Computed values

When wurtzite cadmium sulphide (+1.5% uniaxial deformation along [1-100], cell otherwise fixed) is calculated with DFT-LDA, the calculated minimum direct band gap is 0.829 eV. Measurements on unstrained CdS (P63mc) find a band gap of 2.4 eV (295 K).